C4SiTa2W (P3m1) (+1.6% biaxial strain in the (0001) plane) was studied in PBEsol (remark: without LO-TO splitting), where its highest zone-center phonon frequency equals 706 cm⁻¹.
Within vdW-DF, HfNbSe8Zr2 (C2/m) is found to have a density of states within about 0.4 eV of the Fermi level of 0.394 states/eV per atom.
zinc silicon nitride (I-42d) was studied in HSE06, where its calculated smallest direct gap equals 4.827 eV.
Within AM05, magnesium sulfate (I-4) is found to have a calculated smallest direct gap of 5.849 eV.